First-principles data

crystal & space group & case & method & remark & result \\
\hline
Cu3Se2Te & P3m1 & biaxially strained by +3% in the (0001) plane & PET-OMat-S (machine-learned potential) & - & energy relative to the unstrained structure 13.24 meV atom⁻¹; average in-plane stress (σxx + σyy)/2 (tensile > 0) 3.256 GPa \\
ordered In0.5Ga0.5N & Cm & -3% uniaxial strain parallel to [001] & GFN1-xTB (tight binding) & - & energy relative to the unstrained structure 5.813 meV atom⁻¹; axial stress under uniaxial loading (tensile positive) -4.133 GPa \\
SnGeSb4Se8 & Cm & biaxially strained by +1.5% in the (010) plane & r2SCAN & - & energy relative to the unstrained structure 1.701 meV atom⁻¹; average in-plane stress (σxx + σyy)/2 (tensile > 0) 0.621 GPa \\
TiHfCN & R3m & +3.6% strain along the [0001] axis, no transverse cell relaxation & MACE-MPA-0 (machine-learned potential) & - & energy relative to the unstrained structure 18.55 meV atom⁻¹; axial stress under uniaxial loading (tensile positive) 14.61 GPa \\
LaAgO2 & P-6m2 & -4.5% biaxial strain in the (0001) plane & PBEsol+D3 & doubtful: it includes the strain energy of another functional's geometry & energy relative to the unstrained structure -0.691 meV atom⁻¹ \\
InGaAlP3 & P3m1 & biaxially strained by -2% in the (0001) plane & GFN1-xTB (tight binding) & - & energy relative to the unstrained structure 8.582 meV atom⁻¹; average in-plane stress (σxx + σyy)/2 (tensile > 0) -3.029 GPa \\
Hf2ZrTiO8 & Pmm2 & +3% uniaxial strain along [100], other dimensions held & PET-OMAD-S (machine-learned potential) & - & energy relative to the unstrained structure 11.44 meV atom⁻¹; axial stress under uniaxial loading (tensile positive) 8.990 GPa \\
cristobalite-type BAsO4 & I-4 & -3% biaxial strain in the (001) plane & PBE+D3(BJ) & - & energy relative to the unstrained structure 3.934 meV atom⁻¹; average in-plane stress (σxx + σyy)/2 (tensile > 0) -1.877 GPa \\
ordered W0.5Mo0.5O3 & P4/nmm & biaxially strained by -3% in the (001) plane & PBEsol & - & energy relative to the unstrained structure 32.23 meV atom⁻¹; average in-plane stress (σxx + σyy)/2 (tensile > 0) -11.47 GPa \\
Sc2InAlN4 & P2/m & biaxially strained by -1% in the (001) plane & LDA & - & energy relative to the unstrained structure 3.632 meV atom⁻¹; average in-plane stress (σxx + σyy)/2 (tensile > 0) -5.301 GPa \\
InGa7PAs7 & Cm & biaxially strained by +1% in the (001) plane & MACE-MPA-0+D3(BJ) (machine-learned potential) & - & energy relative to the unstrained structure 1.769 meV atom⁻¹; average in-plane stress (σxx + σyy)/2 (tensile > 0) 1.197 GPa \\
Cu2V2O7 & C2/m & [100], [010] shear strain component = +1.12% & PET-OMat-S (machine-learned potential) & - & energy relative to the unstrained structure 0.045 meV atom⁻¹; tangential stress 0.093 GPa \\